Mg2Zn3HgO6 (C2) by r²SCAN+D3(BJ)-ATM (remark: doubtful: the cell and its end members may not have kept one structure) -> ΔE_mix vs. C2/m Mg5HgO6 and C2/m Zn5HgO6 -2.781 meV/atom